First-principles data

[B2GP-PLYP-D3(BJ)//ωB97X-D3(BJ)] Cl-atom loss on electron ionization of gaseous RhCl(CO) (products: Rh(CO)⁺ + Cl + 2 e⁻) (remark: not checked against measurements; a ground state's spin is unsure): minimum energy thermochemically required for the reaction at 0 K = 11.12 eV
[transition-state theory on optB88-vdW//r2SCAN+rVV10] TiN (100), bare, reaction SiMe3(NHSiMe3) → C6H18NSi2* + H* (by C-H scission, with the H going to the surface's N; SiMe3(NHSiMe3) = hexamethyldisilazane), 1.16 nm² periodic slab, gas held at 10 Pa (remark: r2SCAN+rVV10 missed its lab check on sticking probabilities; with estimated vibrations): log10 k_fwd (k_fwd in s⁻¹, adsorbed reactant) at 250 °C = 1.0
[HSE06 on r2SCAN geometries] InGaZnO4 in a low-density amorphous state at 5.24 g/cm³, Zn atom (bonded to 4 O at 1.94 to 2.10 Å) (the lower in coupling of 2 such), no defects, quench #6 (remark: such values missed their lab check; a learned potential made the glass; the sign means little, as η is near 1): ⁶⁷Zn quadrupole coupling constant (C_Q) = 17.9 MHz
[rev-vdW-DF2] the reaction COOH* → CO2* + H* on Mo(111) (remark: this method missed its lab check): ETS − EIS, with the adsorbed reactant as initial state = 0.46 eV
[rev-vdW-DF2] elementary step *H2 → 2 *H on Ru(10-15) in the presence of 2.4 adsorbed EtCp per nm², surface cell area 1.69 nm² (remark: not checked against measurements; it may split as it lands): ΔEr (each adsorbed species calculated separately) = -0.76 eV
[PBEsol on HSE06 geometries] diamond cubic Si (space group Fd-3m), Au on Si's site next to C on Si's site, charge 0, spin 1/2, about Cs symmetry, nucleus: Si with 4 Si at 2.35 to 2.37 Å, 3.88 Å from the atom with the most spin, mean of 2 alike (remark: the isotropic part lacks core polarization): A_iso(²⁹Si) = -24.3 MHz, ²⁹Si dipolar hyperfine coupling T (A∥ = a_iso + 2T) = -4.50 MHz
[r2SCAN on r2SCAN+rVV10 geometries] gaseous phenol, C atom (bonded to H and 2 C; the 2nd highest in binding energy of 3 such; one of 2 alike), one molecule in free space: ground-state Bader charge of C = -0.05 e, Q_Bader of C (final state, incl. core-hole charge) = -1.25 e, difference between the highest and lowest initial-state C 1s shifts of like atoms = 0.16 eV
[HISS] monoclinic ZrO2, hydrogen interstitial, spin magnetic moments of 0 and 1 μB in charge states +1 and 0, respectively (remark: one charge is never the lowest (negative U); from an extrapolated curve; such barriers missed their lab check, and real ones can be far lower): classical electron capture barrier at charge +1 from the configuration coordinate diagram = 0.07 eV, activation barrier for capture of an electron at charge +1, Marcus model = 0.08 eV
[GGA-PBEsol] Mo_6 cluster on the clean ZrN(100) surface, most stable cluster geometry obtained, surface reaction not included (remark: the same calculation in r2SCAN+rVV10 missed its lab check): energy per atom to break the cluster up completely into isolated adatoms on the surface = 1.74 eV, ΔE for detaching one adatom to infinite separation on the surface = 2.08 eV, ΔE per atom relative to bulk metal = 1.76 eV, Eb/n relative to isolated gas-phase atoms (positive = bound) = 5.36 eV, ΔE of fission into supported clusters of size 4 and 2 = 1.88 eV, ΔE of fission into supported clusters of size 3 and 3 = 3.30 eV
[r2SCAN-D4/SMD//B3LYP-D4] the aqueous cleavage of the Si-O bond of Si(OH)3-OSiH3 (a cluster model of SiO2) by NH2OH (by its O), 3 further explicit waters, etchant at 1 mol/L, associative path (remark: this method missed its lab check; the change with temperature is unreliable): log10 of the pseudo-first-order Eyring rate constant per bond in s⁻¹ at 80 °C and 1 mol/L etchant = -0.6
[GGA-PBEsol] wurtzite AlN doped with 16.7% B on the cation sites, (0001) film, equibiaxial strain -1%, one SQS realization, cell contents Al40B8N48 (remark: not checked against measurements): static dielectric constant in the c-plane, strain-clamped = 8.71, κ33 (static, fixed strain) = 10.46
[r2SCAN-D4//ωB97X-D3(BJ)] gas-phase dissociative ionization e⁻ + AlHMeCl → AlHMe + Cl⁺ + 2 e⁻ (remark: not checked against measurements): minimum energy thermochemically required for the reaction at 0 K = 18.16 eV
[rev-vdW-DF2] the reaction CH3N* → CH2N* + H* on Si/Ti-terminated C54-TiSi2(131) (axes a < b < c): C-H bond length in the transition state (breaking bond) = 1.80 angstrom, magnitude of the TS imaginary frequency with the slab atoms held fixed = 839 1/cm, net Bader charge on the adsorbate in the activated complex = -1.54 e, ΔZPE‡ (forward) = -0.16 eV
[GGA-PBEsol] wurtzite-phase Al0.75Sc0.25N in which phosphorus occupies 4.17% of the anion positions, zero external stress, random alloy modelled by one Al36Sc12P2N46 SQS (remark: the same calculation in r2SCAN+rVV10 missed its lab check): electromechanical coupling coefficient k_t² = 13.9 %
[HSE] m-HfO2, copper-on-hafnium substitution (remark: less sure for a partly filled d or f shell; a charge may not be stable; the host's gap may be too narrow; this method missed its lab check): (2+/+) thermodynamic transition level above the valence band edge = 0.60 eV, (2+/+) thermodynamic transition level below the conduction band edge = 5.09 eV
[r²SCAN] non-crystalline In–Ga–Zn oxide with [In]:[Ga]:[Zn] = 1:3:2, Ga atom (neighbours O at 1.84, 1.84 and 1.87 Å; nearest metal Zn at 2.79 Å; 1.93 Å from the defect) with the most spin in its sphere at an O vacancy holding one H (charge 0; as H on metal; the missing O was bonded to 2 Ga and 1 Zn; nearest metals Zn at 1.4 Å, Ga at 1.9 Å, Ga at 2.3 Å, Zn at 3.1 Å and Zn at 3.7 Å) (remark: a learned potential made the glass; this form is never the stable one in HSE06): s-orbital spin population in the atom's PAW sphere = 0.072 electrons, p-electron spin moment of the atom within its PAW sphere = 0.107 electrons, atomic d spin population ρd within the PAW radius = 0.008 electrons
[HSE06 on r2SCAN geometries] amorphous BN (sp²-bonded) containing one interstitial La atom, average of the lowest-energy sites of the cells (remark: not checked against measurements; the glass is a bond-switching model; a charge between them is left out, as it didn't stay on the guest): (3+/+) thermodynamic transition level above the valence band edge = 0.81 eV
[GGA-PBEsol] wurtzite GaN with Yb on 16.7% of the cation sites, stress-free, one quasi-random Ga40Yb8N48 cell, lowest unconstrained path found for polarization reversal in 48 formula units (remark: not checked against measurements): switching barrier Eb = 91.4 meV per formula unit
[r²SCAN] rutile GeO2 (space group P42/mnm), Y on Ge's site, charge -1 (remark: such values missed their lab check): average initial-state O 1s core-level shift (CLS, binding-energy scale) from pristine bulk for 4 atoms in the shell 2.1 Å from the defect center, lower in value of the shell's 2 environments = -1.32 eV, initial-state O 1s core-level binding energy shift relative to the pristine crystal, averaged over 2 atoms at 2.1 Å from the defect center (higher value of 2 inequivalent site types at that distance) = -0.98 eV, Ge 2p core-electron binding energy shift ΔCEBE referenced to defect-free bulk (initial-state model, mean of 2 atoms at a distance of 2.9 Å from the defect centre) = -0.57 eV, O 1s core-electron binding energy shift ΔCEBE referenced to defect-free bulk (initial-state model, mean of 4 atoms at a distance of 3.3 Å from the defect centre) = -0.17 eV, Ge 2p core-electron binding energy shift ΔCEBE referenced to defect-free bulk (initial-state model, mean of 3 atoms at a distance of 3.5 Å from the defect centre) = -0.33 eV
[DD-r2SCAN] α-quartz SiO2 (space group P3221, no. 154), iron-on-silicon substitution, spin magnetic moments of 5 and 4 μB in charge states -1 and -2, respectively: offset ΔQ of the potential energy curve minima for charge states -1 and -2 = 2.35 amu^½ Å, ΔR_max between charge states -1 and -2 = 0.20 angstrom
[HSE] hexagonal SrNi2Ge (space group P63/mmc, no. 194), relaxed using the r2SCAN functional: Sharvin conductance per unit area through the (0001) plane = 0.211 ×10¹⁵ S/m², Sharvin conductance per unit area through the (10-10) plane = 0.871 ×10¹⁵ S/m², Sharvin conductance per unit area through the (11-20) plane = 0.860 ×10¹⁵ S/m², Sharvin conductance per unit area through the (10-11) plane = 0.828 ×10¹⁵ S/m²
[GGA-PBEsol] Co (space group P63/mmc), cleavage through a sheet of P on Co sites in the (0001) plane, 4.78 P per nm² or 1 per 4 primitive cells of the plane, neutral cell, cut between atomic planes 1.98 Å apart: cohesive stress at a rigid separation of 0.25 Å = 26.8 GPa, cohesive stress at a rigid separation of 0.45 Å = 32.0 GPa, cohesive stress at a rigid separation of 0.5 Å = 32.2 GPa, cohesive stress at a rigid separation of 0.65 Å = 31.1 GPa, cohesive stress at a rigid separation of 0.9 Å = 25.9 GPa, cohesive stress at a rigid separation of 1.4 Å = 15.0 GPa
[PBEsol on HSE06 geometries] 4H-SiC (space group P63mc), P on Si's site next to interstitial O, 4H polytype, charge 0, spin 1/2, on the hexagonal site of Si, about Cs symmetry, nucleus: C with 4 Si at 1.88 to 1.89 Å, 4.43 Å from the atom with the most spin, mean of 2 alike (remark: this charge is never the stable one): ¹³C Fermi contact term a = 20.7 MHz, dipolar part of the ¹³C hyperfine interaction, (A∥ − A_iso)/2 = 0.86 MHz, N↑ − N↓ in the atom's Voronoi cell = 0.011 electrons
[DD-PBE0 on HSE06 geometries] orthorhombic Si2N2O (space group Cmc21, no. 36), copper-on-silicon substitution, charge +1, spin 2, about C1 symmetry, nucleus: Si with 1 O at 1.61 Å and 3 N at 1.71 to 1.74 Å, 3.19 Å from the atom with the most spin (remark: the isotropic part lacks core polarization): A_iso(²⁹Si) = 8.44 MHz, ²⁹Si dipolar hyperfine coupling T (A∥ = a_iso + 2T) = 0.10 MHz
[ωB97M-V//ωB97X-D3(BJ)] gas-phase dissociation SiMe(NH2)2⁺ → SiMe(NH2)⁺ + NH2 (remark: not checked against measurements): reaction energy for dissociation at 0 K = 5.33 eV
[PBE0-D3(BJ)//ωB97X-D3(BJ)] formation of rearranged TiH3⁺ from TiH3(SH) by electron impact in the gas phase (other products: SH + 2e⁻) (remark: not checked against measurements): minimum energy thermochemically required for the reaction at 0 K = 10.24 eV
[scalar-relativistic r2SCAN] Mn + Ag system (two neutral atoms in free space), lowest electronic state found, head-on collision, vs. center-of-mass energy (remark: not checked against measurements): minimum interatomic separation R_min in a collision at 1000 eV = 0.604 angstrom, minimum interatomic separation R_min in a collision at 3000 eV = 0.4256 angstrom
[binary-encounter-Bethe (BEB) theory on Hartree-Fock orbitals with an ωB97M-V threshold] gaseous GaBr3(NCMe), name: (acetonitrile)tribromogallium (remark: not checked against measurements): electron-impact ionization rate constant (Maxwellian EEDF, Te = 2 eV) = 6.4e-16 m³/s, electron-impact ionization rate constant (Maxwellian EEDF, Te = 3 eV) = 5.2e-15 m³/s, electron-impact ionization rate constant (Maxwellian EEDF, Te = 5 eV) = 3.2e-14 m³/s, electron-impact ionization rate constant (Maxwellian EEDF, Te = 10 eV) = 1.6e-13 m³/s
[r2SCAN ΔSCF on r2SCAN+rVV10 geometries] Ir(111) (clean surface), C atom (in C14H17Ru; bonded to 3 H and C; 3.3 Å above the adsorbate-free surface's top heavy atom) of reacted Ru(EtCp)2 (split into C14H17Ru (on Ir) and H (on Ir)), adsorbate coverage of 0.98 per nm² (remark: not checked against measurements; other products may be lower): core-level C 1s binding-energy shift (relative to C bonded to 3 H and C in gaseous Ru(EtCp)2, after adding the adsorbate-free surface's work function) = -0.43 eV, initial-state part of the C 1s shift (relative to C bonded to 3 H and C in gaseous Ru(EtCp)2, after adding the adsorbate-free surface's work function) = 1.51 eV, final-state (screening) part of the C 1s shift (relative to C bonded to 3 H and C in gaseous Ru(EtCp)2, after adding the adsorbate-free surface's work function) = -1.94 eV
[r2SCAN+rVV10] ZnTe, chlorine-on-tellurium substitution: Bader charge on Cl for defect charge state q = +1 = -0.67 e, Bader charge on Cl for defect charge state q = -1 = -0.69 e
[rev-vdW-DF2] reaction H2* + F* → HF* + H* on Si-terminated Mo3Si(110) (remark: not checked against measurements): ΔEr (each adsorbed species calculated separately) = 1.24 eV
[harmonic transition-state theory on r2SCAN+rVV10//rev-vdW-DF2] the reaction CCHCO* → CHC* + CO* on Rh(111) (remark: the same calculation in rev-vdW-DF2 missed its lab check on barriers; the slab's lower magnetic state isn't used): base-10 logarithm of the forward reaction rate constant in s⁻¹ at 200 °C = 7.1, base-10 logarithm of the forward reaction rate constant in s⁻¹ at 300 °C = 8.4, base-10 logarithm of the forward reaction rate constant in s⁻¹ at 400 °C = 9.3, log10 of the reverse rate constant in s⁻¹ at 300 °C, per site at unit coverages = 1.0